## SnGeSeTe (R3m)
DFT-r2SCAN results
formation energy: -0.21 eV/atom

## RuO2 (Pa-3)
AM05 results
remark: doubtful: it includes the strain energy of another functional's geometry
formation energy: -1.07 eV/atom
measured: RuO2 (P42/mnm): formation enthalpy -72.8 kcal/mol (298 K)

## La2Au6SnSiAl2 (C2/m, #12)
DFT-r2SCAN results
remark: doubtful: it includes the strain energy of another functional's geometry
formation energy: -0.59 eV/atom

## Cu4InGa3O8 (P-3m1)
DFT-r2SCAN results
remark: doubtful: it includes the strain energy of another functional's geometry
formation energy: -1.45 eV/atom

## scheelite-type YVO4 (I41/a, #88)
DFT-PBEsol results
formation energy: -3.10 eV/atom

## corundum-type Ti2O3
DFT (LDA) results
remark: doubtful: it includes the strain energy of another functional's geometry
formation energy: -3.34 eV/atom
measured: formation enthalpy -1520.9 kJ/mol (β, 298 K)

## MgCd2Zn3O6 (R3)
DFT-PBEsol results
formation energy: -1.49 eV/atom

## GaFe3O6 (R3)
SCAN results
remark: doubtful: it includes the strain energy of another functional's geometry
formation energy: -1.60 eV/atom

## TaNbN2 (C2)
LAK results
remark: doubtful: it includes the strain energy of another functional's geometry
formation energy: -1.23 eV/atom

## defect chalcopyrite CdGa2Se4 (I-4, #82)
LAK results
formation energy: -0.78 eV/atom

## tetragonal SrHfO3
vdW-DF-C09 results
remark: doubtful: it includes the strain energy of another functional's geometry
formation energy: -3.71 eV/atom
measured: SrHfO3 (monoclinic): formation enthalpy -1783.6 kJ/mol, or -3.6972 eV/atom (298 K)

## TiW4 (R-3m, #166)
DFT-PBE results
formation energy: -0.10 eV/atom

## Zr2Hf4C5N (C2, #5)
DFT-PBEsol results
remark: doubtful: it includes the strain energy of another functional's geometry
formation energy: -1.25 eV/atom

## TeS2 (C2, #5)
rSCAN results
remark: doubtful: it includes the strain energy of another functional's geometry
formation energy: 0.08 eV/atom

## VAsO5 (P-1, #2)
PBE+D3(BJ) results
formation energy: -1.57 eV/atom

## SiGe5N8 (Pm, #6)
MACE-MPA-0 (machine-learned potential) results
formation energy: -0.28 eV/atom

## Mg3Cd (P63/mmc, #194)
WC results
remark: doubtful: it includes the strain energy of another functional's geometry
formation energy: -0.09 eV/atom
measured: formation enthalpy -0.0586 eV/atom (298 K)

## Hf3Zr2N5 (R-3m)
DFT-PBEsol results
remark: doubtful: it includes the strain energy of another functional's geometry
formation energy: -1.96 eV/atom

## SnGe (R-3m, #166)
DFT (LDA) results
remark: doubtful: it includes the strain energy of another functional's geometry
formation energy: 0.04 eV/atom

## InGaSSe (Cm, #8)
PBE+D3(BJ) results
formation energy: -0.58 eV/atom

## Ta2WNb2MoC3N3 (Cm, #8)
DFT-PBEsol results
formation energy: -0.76 eV/atom

## Sc4In2O9 (Cm, #8)
DFT-PBEsol results
formation energy: -2.88 eV/atom

## BaNCSI (P21/m, #11)
optB88-vdW results
formation energy: -1.14 eV/atom

## C54 TiSi2
DFT-PBE results
formation energy: -0.56 eV/atom
measured: formation enthalpy -42.9 kcal/mol (orthorhombic)

## HfSnS2Se2 (Pm), sheet, 1 layer
PBE+D3(BJ) results
formation energy: -0.84 eV/atom

## Sc2O3 (P-3m1)
DFT-PBE results
remark: doubtful: it includes the strain energy of another functional's geometry
formation energy: -3.42 eV/atom
measured: Sc2O3 (Ia-3): formation enthalpy -1909.9 kJ/mol, or -3.959 eV/atom (298 K)

## ZrN (P63/mmc, #194)
PET-OMat-S (machine-learned potential) results
formation energy: -1.47 eV/atom
measured: ZrN (Fm-3m): formation enthalpy -87 kcal/mol (298 K)

## Y2BiO2 (I4/mmm, #139)
SevenNet-0 (machine-learned potential) results
formation energy: -2.71 eV/atom

## RuRhCo2 (P4/mmm, #123)
optB88-vdW results
remark: doubtful: it includes the strain energy of another functional's geometry
formation energy: 0.11 eV/atom

## In5GaSe6, 2D sheet
MS2 results
remark: doubtful: it includes the strain energy of another functional's geometry
formation energy: -0.51 eV/atom

## ZnCd3S2Se2 (Fmm2)
DFT-PBE results
formation energy: -0.65 eV/atom

## Sb4Se3S3 (C2/m)
PBE+D3(BJ) results
formation energy: -0.30 eV/atom